formula, space group, system, functional, remark, overall reaction energy per removed atom [eV]
fluorinated rutile SnO₂(110) (9.3 F/nm²), -, "reaction Sn* + 4 F* + 4 HNMe2(g) → Sn vacancy + Sn(NMe2)4(g) + 4 HF(g) at a top Sn atom (originally bonded to 5 O and 1 F), 1.29 nm² cell", ωB97M-V//r2SCAN+rVV10, r2SCAN+rVV10 missed its lab check on which materials etch; sensitive to the slab's thickness, 8.12
amorphous ZrF4, -, "reaction Zr* + 4 F* + 3 C2H6(g) → Zr vacancy + ZrF(C2H5)3(g) + 3 HF(g) at a top Zr atom (originally bonded to 6 F), 1.39 nm² cell", RPBE//r2SCAN+rVV10, r2SCAN+rVV10 missed its lab check on which materials etch; one site of one small amorphous model, 9.01
GaF3(01-12) at its sixfold site, -, "reaction Ga* + 3 F* + 3 HBr(g) → Ga vacancy + GaBr3(g) + 3 HF(g) at a top Ga atom (originally bonded to 6 F), 2.01 nm² cell", rev-vdW-DF2//r2SCAN+rVV10, r2SCAN+rVV10 missed its lab check on which materials etch, 2.10
(101̄0) surface of LaCl₃, -, "reaction La* + 3 Cl* + 2 CH3OH(g) → La vacancy + LaCl(OCH3)2(g) + 2 HCl(g) at a top La atom (originally bonded to 8 Cl), 1.96 nm² cell", RPBE//r2SCAN+rVV10, r2SCAN+rVV10 missed its lab check on which materials etch, 3.19
bulk MnCl2, R-3m, etch reaction MnCl2(s) + 2 H2O(g) → Mn(OH)2(g) + 2 HCl(g), ωB97M-V//r2SCAN+rVV10, only r2SCAN+rVV10 has a lab check's verdict, 4.34
ZnF2(110) with one added ZnF2 unit, -, "reaction Zn* + 2 F* + CH3OH(g) → ZnF(OCH3)(g) + HF(g) at the added Zn atom (originally bonded to 5 F), 1.65 nm² cell", r2SCAN+rVV10, this method missed its lab check on which materials etch, 2.92
periodic bulk crystal of AlF₃, R-3c, etch reaction AlF3(s) + 2 N2H4(g) → AlF3(N2H4)2(g), ωB97M-V//r2SCAN+rVV10, only r2SCAN+rVV10 has a lab check's verdict, 0.41
fluorinated (1̄11) surface of monoclinic HfO₂ with 18.3 F atoms per nm², -, "reaction Hf* + 4 F* + C2H6(g) → Hf vacancy + HfF3(C2H5)(g) + HF(g) at a top Hf atom (originally bonded to 6 F; already out on the surface, 6.3 Å from its lattice site), in a rebuilt form of the surface, 1.31 nm² cell", RPBE//r2SCAN+rVV10, "r2SCAN+rVV10 missed its lab check on which materials etch; the surface has many rebuilt forms, and lower ones may exist; the surface is metastable, as it has a lower form", 3.22
periodic bulk crystal of HfF₄, C2/c, etch reaction HfF4(s) + 4 NH3(g) → Hf(NH2)4(g) + 4 HF(g), RPBE//r2SCAN+rVV10, only r2SCAN+rVV10 has a lab check's verdict, 5.51
periodic bulk crystal of SnF₄, I4/mmm, etch reaction SnF4(s) + CH3COOH(g) → SnF3(CH3COO)(g) + HF(g), RPBE//r2SCAN+rVV10, only r2SCAN+rVV10 has a lab check's verdict, 0.16